Computed values

## cubic barium zirconate
AMSET (on r2SCAN's bands) results
electron drift mobility in the photodiode: 47.7 cm2/V·s
mobility μ_p of holes in the photodiode material: 6.9 cm2/V·s

## MgGeAs2 (magnesium germanium arsenide) (space group I-42d, tetragonal)
AMSET (on HSE06's bands) results
electron drift mobility in the photodiode: 2747.1 cm2/V·s
mobility μ_p of holes in the photodiode material: 390.6 cm2/V·s

## Mg3ZnO4 (space group Cm)
AMSET (on r2SCAN's bands) results
electron drift mobility in the photodiode: 113.2 cm2/V·s
mobility μ_p of holes in the photodiode material: 3.4 cm2/V·s

## K2PdBi2 (space group Cmcm)
AMSET (on HSE06's bands) results
electron drift mobility in the photodiode: 132.0 cm2/V·s
mobility μ_p of holes in the photodiode material: 86.1 cm2/V·s

## ScGaO3 (space group P63cm), wavelength: 193, thickness: 2000, diameter: 50, bias: 3, gap: G0W0, bands: semilocal
AMSET (on r2SCAN's bands) results
electron drift mobility in the photodiode: 153.7 cm2/V·s
mobility μ_p of holes in the photodiode material: 12.4 cm2/V·s

## BaAu2GeSe4 (space group I222, orthorhombic)
AMSET (on HSE06's bands) results
remark: without piezoelectric scattering
electron drift mobility in the photodiode: 29.9 cm2/V·s
mobility μ_p of holes in the photodiode material: 28.0 cm2/V·s

## NbTe4Br (space group C2/c, monoclinic)
AMSET (on r2SCAN's bands) results
electron drift mobility in the photodiode: 23.1 cm2/V·s
mobility μ_p of holes in the photodiode material: 27.2 cm2/V·s

## YAlSe3 (space group Pm, monoclinic)
AMSET (on r2SCAN's bands) results
electron drift mobility in the photodiode: 14.6 cm2/V·s
mobility μ_p of holes in the photodiode material: 5.3 cm2/V·s

## Hg2ZnS3 (space group Cmc2_1, orthorhombic)
AMSET (on r2SCAN's bands) results
electron drift mobility in the photodiode: 475.6 cm2/V·s
mobility μ_p of holes in the photodiode material: 15.3 cm2/V·s

## Sc2MoO6 (space group P4_2/mnm, tetragonal)
AMSET (on r2SCAN's bands) results
electron drift mobility in the photodiode: 8.7 cm2/V·s
mobility μ_p of holes in the photodiode material: 13.4 cm2/V·s

## Na2ZnSiO4 (sodium zinc orthosilicate) (space group Pc, monoclinic)
AMSET (on r2SCAN's bands) results
electron drift mobility in the photodiode: 45.5 cm2/V·s
mobility μ_p of holes in the photodiode material: 1.3 cm2/V·s

## Tl2BeSnTe4 (space group I-42m), wavelength: 530, thickness: 500, diameter: 5, bias: 0, gap: HSE06, bands: semilocal, shift: 0.33
AMSET (on r2SCAN's bands) results
remark: with an input set by hand
electron drift mobility in the photodiode: 25.2 cm2/V·s
mobility μ_p of holes in the photodiode material: 18.9 cm2/V·s

## AgZn2AlTe4 (space group I-42m, tetragonal)
AMSET (on r2SCAN's bands) results
electron drift mobility in the photodiode: 604.5 cm2/V·s
mobility μ_p of holes in the photodiode material: 72.2 cm2/V·s

## defect chalcopyrite HgIn2Te4, wavelength: 670, thickness: 2500, diameter: 30, bias: 5, gap: HSE06, bands: semilocal, shift: 0.8
AMSET (on r2SCAN's bands) results
remark: with an input set by hand
electron drift mobility in the photodiode: 588.5 cm2/V·s
mobility μ_p of holes in the photodiode material: 94.4 cm2/V·s

## SrPrCuSe3 (space group Pnma)
AMSET (on r2SCAN's bands) results
electron drift mobility in the photodiode: 20.9 cm2/V·s
mobility μ_p of holes in the photodiode material: 9.7 cm2/V·s

## Bi3O2S3 (space group C2/m, monoclinic), wavelength: 980, thickness: 1500, diameter: 20, bias: 2, gap: HSE06, bands: hse06
AMSET (on HSE06's bands) results
electron drift mobility in the photodiode: 121.3 cm2/V·s
mobility μ_p of holes in the photodiode material: 12.9 cm2/V·s

## Ag2HgSiTe3Se (space group Cm, monoclinic)
AMSET (on HSE06's bands) results
electron drift mobility in the photodiode: 292.2 cm2/V·s
mobility μ_p of holes in the photodiode material: 114.5 cm2/V·s

## ZnCN2 (zinc cyanamide) (space group I-42d, tetragonal)
AMSET (on r2SCAN's bands) results
electron drift mobility in the photodiode: 17.4 cm2/V·s
mobility μ_p of holes in the photodiode material: 6.0 cm2/V·s

## CdIn2S4 (cadmium indium sulfide) (space group Fd-3m, cubic)
AMSET (on r2SCAN's bands) results
electron drift mobility in the photodiode: 340.8 cm2/V·s
mobility μ_p of holes in the photodiode material: 9.5 cm2/V·s

## Ba3Si2B6O16 (space group P-1, triclinic)
AMSET (on r2SCAN's bands) results
electron drift mobility in the photodiode: 15.6 cm2/V·s
mobility μ_p of holes in the photodiode material: 0.3 cm2/V·s

## BaSn3S4 (space group Pm, monoclinic)
AMSET (on HSE06's bands) results
electron drift mobility in the photodiode: 60.6 cm2/V·s
mobility μ_p of holes in the photodiode material: 46.6 cm2/V·s

## PbB4O7 (lead tetraborate) (space group Pmn2_1, orthorhombic)
AMSET (on r2SCAN's bands) results
electron drift mobility in the photodiode: 8.6 cm2/V·s
mobility μ_p of holes in the photodiode material: 3.1 cm2/V·s

## Dy3GaS6 (space group Cmc2_1, orthorhombic)
AMSET (on r2SCAN's bands) results
electron drift mobility in the photodiode: 21.4 cm2/V·s
mobility μ_p of holes in the photodiode material: 28.2 cm2/V·s

## Ba2ZnGe2OS6 (space group P-421m)
AMSET (on r2SCAN's bands) results
electron drift mobility in the photodiode: 67.7 cm2/V·s
mobility μ_p of holes in the photodiode material: 2.3 cm2/V·s

## InGaSeS (space group P-3m1)
AMSET (on r2SCAN's bands) results
electron drift mobility in the photodiode: 510.9 cm2/V·s
mobility μ_p of holes in the photodiode material: 81.8 cm2/V·s

## Ag2MgGeTe4 (space group I-42m, tetragonal)
AMSET (on r2SCAN's bands) results
electron drift mobility in the photodiode: 1870.1 cm2/V·s
mobility μ_p of holes in the photodiode material: 199.6 cm2/V·s

## CaBi2Se4 (space group R-3m, rhombohedral)
AMSET (on r2SCAN's bands) results
electron drift mobility in the photodiode: 121.9 cm2/V·s
mobility μ_p of holes in the photodiode material: 36.7 cm2/V·s

## Ba2HfO4 (space group I4/mmm, tetragonal)
AMSET (on r2SCAN's bands) results
electron drift mobility in the photodiode: 38.7 cm2/V·s
mobility μ_p of holes in the photodiode material: 5.2 cm2/V·s

## Ba2PbO3 (space group P-1, triclinic)
AMSET (on r2SCAN's bands) results
electron drift mobility in the photodiode: 8.9 cm2/V·s
mobility μ_p of holes in the photodiode material: 2.4 cm2/V·s

## LiAgGeF6 (space group P-31c, trigonal)
AMSET (on r2SCAN's bands) results
electron drift mobility in the photodiode: 11.1 cm2/V·s
mobility μ_p of holes in the photodiode material: 0.2 cm2/V·s

## CsBeSbSe3 (space group P2_1/c, monoclinic), wavelength: 940, thickness: 600, diameter: 5, bias: 1.2, gap: HSE06, bands: hse06
AMSET (on HSE06's bands) results
electron drift mobility in the photodiode: 8.0 cm2/V·s
mobility μ_p of holes in the photodiode material: 0.8 cm2/V·s

## MgCd3Se4 (space group P-43m, cubic)
AMSET (on HSE06's bands) results
electron drift mobility in the photodiode: 265.7 cm2/V·s
mobility μ_p of holes in the photodiode material: 19.2 cm2/V·s